* trigonal GaB2P3 (space group P3m1), (0001) biaxial strain, ε = -1.6%: DFT-PBEsol (remark: without LO-TO splitting) top zone-centre optical mode 749 cm⁻¹
* tetragonal Sc5Y3N8 (space group P4mm): PET-MAD-S 1.6 (machine-learned potential) (remark: without LO-TO splitting) top zone-centre optical mode 611 cm⁻¹
* hexagonal TiIrGe (space group P-6m2), +0.75% [0001] uniaxial strain: DFT-r2SCAN (remark: without LO-TO splitting) top zone-centre optical mode 261 cm⁻¹
* tetragonal Zr2As (space group I4/mmm), uniaxially strained by +2% along [001], zero transverse strain: PET-OMAD-S (machine-learned potential) (remark: without LO-TO splitting) top zone-centre optical mode 279 cm⁻¹
* orthorhombic ordered Ga0.8Al0.2Sb (space group Imm2), +2.25% [001]/[010] shear strain: MACE-MPA-0 (machine-learned potential) (remark: without LO-TO splitting) top zone-centre optical mode 286 cm⁻¹
* cubic NiAlAs (space group F-43m): DFT-r2SCAN (remark: without LO-TO splitting) top zone-centre optical mode 278 cm⁻¹
* tetragonal ZrNbN2 (space group P4/mmm), +1.12% [110]/[001] shear strain: SevenNet-0 (machine-learned potential) (remark: without LO-TO splitting) top zone-centre optical mode 369 cm⁻¹
* orthorhombic Y2IrSi (space group Amm2): MACE-MPA-0 (machine-learned potential) (remark: without LO-TO splitting) top zone-centre optical mode 267 cm⁻¹